Computed values

According to HSE06, N-vacancy defect near the interface between Al₂O₃ and Al₀.₂₅Ga₀.₇₅N(0001) (in Al₀.₂₅Ga₀.₇₅N, 6.1 Å from interface 2 (Al₀.₂₅Ga₀.₇₅N (000-1), N face, against Al₂O₃), 1 Al + 3 Ga neighbours) (remark: one site in one model; shallow levels aren't counted) has an energetically favoured charge state with E_F at the top of the Al₀.₂₅Ga₀.₇₅N valence band of 3 e and a charge state with the lowest formation energy for E_F at the CBM of Al₀.₂₅Ga₀.₇₅N of -1 e.
At the TASK level, a threefold-coordinated Ga atom with one dangling bond and three N neighbours, near the interface between Si₃N₄ and the polar faces of Al₀.₂₅Ga₀.₇₅N (in Al₀.₂₅Ga₀.₇₅N, 0.6 Å from the metal-polar Al₀.₂₅Ga₀.₇₅N(0001)/Si₃N₄ interface (no. 1)) (remark: one site in one model; shallow levels aren't counted; the defect moves or rebonds away from this site) shows an energetically favoured charge state with E_F at the top of the Al₀.₂₅Ga₀.₇₅N valence band of 1 e and a charge state with the lowest formation energy for E_F at the CBM of Al₀.₂₅Ga₀.₇₅N of -1 e.